We ran LDA on Cr substituting for Pt (next to 6 Se) in Pt4S4Se3Te (space group P3m1) (1 in 12) and found that its mean density of states in a window of roughly ±0.4 eV centred on EF is 0.248 states/eV per atom, its spin polarization P close to the Fermi level is 9.43 %, its total magnetic moment per cell is 2.793 Bohr magnetons and its maximum local spin moment is 2.986 Bohr magnetons.